Calculated properties

Task: estimate the DFT-LDA result for a 2D form of WSSe [P-3m1] (1-layer-thick film).
Answer: mean electron mass 0.33 m_e

Task: estimate the DFT (PBEsol) result for Cd2GeSiO6 [R3].
Answer: mean electron mass 0.23 m_e

Task: estimate the r2SCAN meta-GGA result for Mg3Zn2CdTe6 [P31m].
Answer: mean electron mass 0.14 m_e

Q: What does DFT (PBEsol) give for ordered Mg0.5Cd0.5F2 [P4/mmm]?
A: The mean electron mass is 0.44 m_e.

Task: estimate the RPBE result for ordered InP0.5As0.5 [Pm].
Answer: mean electron mass 0.03 m_e

Task: estimate the LAK result for In4AsP2Sb [P-42m].
Answer: mean electron mass 0.04 m_e

Task: estimate the mBJ result for ordered Sn0.5Si0.5O2 [C2].
Answer: mean electron mass 0.90 m_e

Task: estimate the DFT (PBE) result for HgPdCs2ICl5 [I4mm].
Answer: mean electron mass 0.84 m_e

Q: What does r2SCAN meta-GGA give for HfGeSnSiO8 [I-4m2]?
A: The mean electron mass is 0.29 m_e.

Q: What does r²SCAN+D3(BJ) give for a sheet of AlSe [C2/m] (3 layers)?
A: The mean electron mass is 0.38 m_e.

Task: estimate the WC result for SnGeSi4O12 [C2].
Answer: mean electron mass 0.67 m_e

Task: estimate the GLLB-SC result for SnZrGeSi3N8 [R3m].
Answer: mean electron mass 0.23 m_e

Q: What does r2SCAN meta-GGA give for Na3YIn2S6 [C2/m] (remark: doubtful)?
A: The mean electron mass is 0.61 m_e.

Q: What does optB88-vdW give for a 2D form of rhombohedral InSe (1-layer-thick film)?
A: The mean electron mass is 0.18 m_e.

Task: estimate the DFT-LDA result for ordered Al1.5In0.5O3 [R3].
Answer: mean electron mass 0.39 m_e

Q: What does DFT (PBEsol) give for NaLi7F8 [Fm-3m]?
A: The mean electron mass is 0.81 m_e.